First-principles data

Q: What does ωB97M-V/SMD//B3LYP-D4 give for the attack of OH⁻ in water that breaks the Si-Si bond (SiH₂-SiH₂) of cyclic SiH₂(SiH₂)₄ (an a-Si cluster model) (with 3 extra explicit water molecules and 1 M etchant, via an associative route) (remark: this method missed its lab check)?
A: The electronic energy ΔE of the product complex referenced to the free reactants is -130.2 kJ mol⁻¹.

Task: estimate the ωB97M-V/SMD//B3LYP-D4 result for Si–N bond cleavage in Si(CH₃)(OH)₂-NHSiH₃ (a cluster model of SiCN) by aqueous F⁻ in the presence of NH₄⁺ (associative reaction path, 1 M etchant as a preformed complex, 3 added explicit waters) (remark: this method missed its lab check).
Answer: electronic energy ΔE of the product complex referenced to the free reactants -68.0 kJ mol⁻¹